We ran rev-vdW-DF2 on Ru(C6H6)(chd) adsorbed on Ru(10-15) precovered with 5.9 NH per nm² (1.69 nm² cell, chd: 1,3-cyclohexadiene) (remark: the layer rearranges into a higher form than its reference, and a lower one may exist; the search may have missed a lower arrangement of the layer) and found that its total net Bader charge summed over the adsorbate atoms is -0.36 e, its ΔΦ_ads is -0.25 eV and its highest adsorbate normal-mode frequency (harmonic approximation) is 3081 cm^-1. When CH3N(CH2)CH2CH2N adsorbed on the Co/Si-terminated CoSi2(110) surface is calculated with rev-vdW-DF2, the total net Bader charge summed over the adsorbate atoms is -1.98 e, the ΔWF on adsorption, 1.21 nm² per adsorbate is -1.01 eV and the highest adsorbate normal-mode frequency (harmonic approximation) is 3035 cm^-1. We ran r²SCAN+rVV10 on SiMe3Cl adsorbed on fluorinated bixbyite Y2O3(111), with 9.3 F per nm² (non-dissociative adsorption, θ = 0.52 nm⁻²) (remark: one of several forms of this termination; at best metastable, as a reacted form is lower in r2SCAN+rVV10) and found that its q_ads (Bader, net) is 0.04 e and its vacuum level shift ΔE_vac due to adsorption is -0.40 eV. We ran rev-vdW-DF2 on MoOF4 on NH-precovered Mo(110) (10.7 NH/nm²) (in-plane cell area 1.12 nm²) and found that its total net Bader charge summed over the adsorbate atoms is -1.82 e, its ΔΦ_ads is 1.56 eV and its highest adsorbate normal-mode frequency (harmonic approximation) is 574 cm^-1. When Si2Cl6 adsorbed on Si-terminated NbSi2(10-12) precovered with 5.2 Br per nm² (1.53 nm² cell) is calculated with rev-vdW-DF2 (remark: the surface itself rearranges), the total net Bader charge summed over the adsorbate atoms is -0.03 e, the ΔΦ_ads is -0.11 eV and the highest adsorbate normal-mode frequency (harmonic approximation) is 594 cm^-1. When CH3C(CH3)NCHCH/NiAl(100) (Al-terminated) is calculated with rev-vdW-DF2, the total net Bader charge summed over the adsorbate atoms is -2.18 e, the ΔWF on adsorption, 1.0 nm² per adsorbate is -0.98 eV and the highest adsorbate normal-mode frequency (harmonic approximation) is 3038 cm^-1. When CH2CH adsorbed on Rh(100) is calculated with rev-vdW-DF2, the total net Bader charge summed over the adsorbate atoms is -0.28 e, the ΔWF on adsorption, 1.16 nm² per adsorbate is -0.35 eV and the highest adsorbate normal-mode frequency (harmonic approximation) is 2938 cm^-1. When Si2Cl6 adsorbed on the Ni/Si-terminated (111) surface of NiSi precovered with 1.9 Me-amd per nm² (1.54 nm² cell, Me-amd: N,N'-dimethylacetamidinate) is calculated with rev-vdW-DF2 (remark: the search may have missed a lower arrangement of the layer), the total net Bader charge summed over the adsorbate atoms is -0.06 e, the ΔΦ_ads is 0.23 eV and the highest adsorbate normal-mode frequency (harmonic approximation) is 591 cm^-1. We ran rev-vdW-DF2 on cyclo[C(CH2)CCCHCH(O)]* on Ir(100) and found that its total net Bader charge summed over the adsorbate atoms is -0.93 e, its ΔWF on adsorption, 1.19 nm² per adsorbate is -0.60 eV and its highest adsorbate normal-mode frequency (harmonic approximation) is 3071 cm^-1. We ran rev-vdW-DF2 on Al(CH3)2Cl2/Ni2Al3(10-11) (Al-terminated) and found that its total net Bader charge summed over the adsorbate atoms is -0.97 e, its ΔWF on adsorption, 1.21 nm² per adsorbate is 0.15 eV and its highest adsorbate normal-mode frequency (harmonic approximation) is 3010 cm^-1. We ran rev-vdW-DF2 on SiH2CH3 adsorbed on Ru/Si-terminated CsCl-type RuSi(110) precovered with 2.1 tmm per nm² (0.97 nm² cell, tmm: trimethylenemethane) and found that its total net Bader charge summed over the adsorbate atoms is 0.09 e, its ΔΦ_ads is -0.17 eV and its highest adsorbate normal-mode frequency (harmonic approximation) is 3063 cm^-1. We ran r²SCAN+rVV10 on HNMe2 adsorbed on bare Cu(110) (coverage 0.93 per nm², intact) and found that its q_ads (Bader, net) is 0.07 e and its change in work function on adsorption (ΔΦ) is -0.89 eV. We ran r²SCAN+rVV10 on MoCl5 adsorbed on the clean AlN(10-10) surface (non-dissociative adsorption, θ = 1.08 nm⁻²) (remark: partly dissociated, with a bond stretched by over 18%; at best metastable, as a reacted form is lower in r2SCAN+rVV10) and found that its q_ads (Bader, net) is -1.50 e, its vacuum level shift ΔE_vac due to adsorption is 1.20 eV and its absolute Hirshfeld spin moment of the adsorbate is 1.76 μ_B. When W(CO)6 on θ = 0.5 ML O (threefold hollows, 2×1) on W(110) (non-dissociative adsorption, θ = 0.88 nm⁻²) is calculated with r²SCAN+rVV10 (remark: at best metastable, as a reacted form is lower in r2SCAN+rVV10), the q_ads (Bader, net) is -1.40 e and the change in work function on adsorption (ΔΦ) is 0.22 eV. We ran rev-vdW-DF2 on AlH on aluminum-terminated D0₂₃-structured ZrAl3(110) and found that its total net Bader charge summed over the adsorbate atoms is 0.06 e, its ΔWF on adsorption, 1.47 nm² per adsorbate is 0.09 eV and its highest adsorbate normal-mode frequency (harmonic approximation) is 1826 cm^-1. When CO adsorbed on fluorinated hexagonal La2O3(0001) with 15.0 F per nm² (non-dissociative adsorption, θ = 0.83 nm⁻²) is calculated with r²SCAN+rVV10 (remark: one of several forms of this termination; the surface is metastable, as it has a lower form), the q_ads (Bader, net) is 0.03 e and the vacuum level shift ΔE_vac due to adsorption is -0.24 eV.